According to r2SCAN meta-GGA, the neutral V_In defect (next to 1 In and 3 Te) in a sheet of ordered InTe0.5S0.5 (supercell of 36 atoms) (remark: doubtful) has a work function of 5.90 eV.
According to HSE06 hybrid DFT, a (11-20)-oriented film of Hf2ZnN (film thickness ~10 Å, plane indexed on the ordered lattice, Mn replacing the outermost Zn atoms) has a theoretical band gap of 0.00 eV.
At the DFT (PBEsol) level, BaNi2P2O8 [R-3] shows a net magnetic moment of 0.31 μB per atom.
At the r2SCAN+SOC level, the (110) facet of RuPd5GeSi2 [Amm2] (5.2 Å thin film) shows a density of states within about 0.2 eV of the Fermi level of 0.445 states/eV per atom.